Simulation summary

a-HfO2 (6.7 OH/nm²), surface Hf atom (bonded to 6 O, and to Cl of the adsorbate; 3.2 Å below the adsorbate-free surface's top heavy atom; one of 2 alike) beside reacted WCl6 (split into Cl5W (on Hf and O) and Cl (on Hf)), coverage 0.84 × 10¹⁴ cm⁻² by PBEsol ΔSCF on r²SCAN+rVV10 geometries (remark: its lab check passed, but had no case like this; one small patch, and a learned potential made the glass; other products may be lower; less sure for a transition metal in a compound) → core-level Hf 4f7/2 binding-energy shift (relative to the substrate's own line) 0.63 eV